crystal & system & functional & lowest Wiberg bond order from Co to the ligand's ring N & highest Wiberg bond order from Co to the ligand's ring N & lowest Wiberg bond order from Co to water & highest Wiberg bond order from Co to water \\
\hline
[Co(C₆H₅N₃)₂(H₂O)₄]²⁺(aq) & octahedral, quartet, ligand bound by 2 ring N, protonated at ring N ×2; ligand, in any protonation state: benzotriazole & ωB97M-V/SMD//B3LYP-D4 with no outer waters & 0.20 & 0.21 & 0.14 & 0.16 \\